DFT results

We ran PET-OMAD-S (machine-learned potential) on AgPdPb8 (space group C222) (remark: doubtful: the cell and its end members may not have kept one structure) and found that its energy of mixing ΔE_mix (reference states: PdPb₄ and AgPb₄, both in space group Ccce) is -2.107 meV atom⁻¹.